Computed values

[r²SCAN+U] MnPdO4 [P2_1/c]: E_form = -1.17 eV per atom
[DFT-r2SCAN] Ti6IrZn [Amm2]: d_NN(Ti–Zn) = 2.67 Å, d_NN(Ti–Ir) = 2.68 Å, first-neighbor distance r(Ti–Ti) = 2.68 Å
[r²SCAN+U] NiSnF4 [P-1]: stiffness coefficient c24 = 7.1 GPa, stiffness coefficient c25 = 8.3 GPa, stiffness coefficient c26 = 4.7 GPa, stiffness coefficient c34 = 0.7 GPa, stiffness coefficient c35 = 15.8 GPa, stiffness coefficient c36 = 2.3 GPa
[DFT-r2SCAN] LaZn4Ga2 [Cmmm]: average atomic basin volume of lanthanum from Bader analysis = 22.8 Å3, average atomic basin volume of zinc from Bader analysis = 16.1 Å3, average atomic basin volume of gallium from Bader analysis = 19.3 Å3
[r²SCAN+rVV10] RbBa2Cl5 [Immm]: electron effective mass m_e* along the b direction = 0.67 m_e, electron effective mass m_e* along the a direction = 0.75 m_e, c-axis electron effective mass = 1.0 m_e
[r²SCAN+rVV10 shifted to the HSE06 gap] Cs2MnZrS4 [Fddd]: refractive index in the long-wavelength limit = 1.98, high-frequency relative permittivity = 3.92, optical constant n at 589 nm = 2.05, long-wavelength birefringence = 0.170, birefringence Δn at 589 nm = 0.201, Abbe number = 19
[r²SCAN+rVV10] C12H23N2P [Cmc2_1]: E_form = -0.12 eV per atom
[DFT-r2SCAN] Y2PtAu3Al4 [P-4m2]: bare Drude plasma energy = 5.21 eV, lowest bare plasma energy over all polarisations = 3.95 eV, lowest volume plasmon energy E_p = 12.54 eV, LSPR quality factor −ε′/ε″ (λ = 633 nm) = 0.53, percentage of solar radiation absorbed by an opaque slab = 36 %, light transmittance τ_v of a 10 nm layer = 40 %
[r²SCAN+rVV10] PbIn2Te2Se2 [Cccm]: d_NN(In–Se) = 2.58 Å, d_NN(In–Te) = 2.81 Å, d_NN(Pb–Se) = 3.33 Å
[DFT-HSE06] Li2CeNpSe4 [P2/m]: calculated E_g (direct) = 1.50 eV
[DFT-r2SCAN] Hf5Sb [C2/m]: Hf 5d projected DOS at the Fermi level (states/eV per Hf atom) = 0.76, Sb 5s projected DOS at the Fermi level (states/eV per Sb atom) = 0.014, Sb 5p projected DOS at the Fermi level (states/eV per Sb atom) = 0.15
[r²SCAN+rVV10 shifted to the HSE06 gap] C4H10BClN2O [P-1]: refractive index in the long-wavelength limit = 1.60, high-frequency relative permittivity = 2.55, optical constant n at 589 nm = 1.61, long-wavelength birefringence = 0.151, birefringence Δn at 589 nm = 0.160, Abbe number = 60
[DFT-r2SCAN] Y2Co3IrP4 [P-4m2]: magnetic moment per atom = 0.00 μ_B/atom
[r²SCAN+rVV10] Cs3Tl2Cl9 [R-3c]: electron eff. mass (ab plane) = 0.49 m_e, c-axis electron effective mass = 1.7 m_e
[DFT-r2SCAN] Cr4GaGeC2 [P-6m2]: d_NN(Cr–C) = 2.01 Å, d_NN(Cr–Ge) = 2.65 Å, d_NN(Cr–Ga) = 2.69 Å
[DFT-r2SCAN] Zr2VS4 [C2/m]: plasma frequency = 2.44 eV, Fermi-surface rms average of v_F = 3.48 ×10⁵ m/s, ρ_0 × λ = 31.3 ×10⁻¹⁶ Ω m², ω_p,min = 1.59 eV, Drude plasma energy (maximum over directions) = 2.87 eV, product of bulk resistivity and mean free path (ρ_0λ) along the optimal axis = 24.1 ×10⁻¹⁶ Ω m²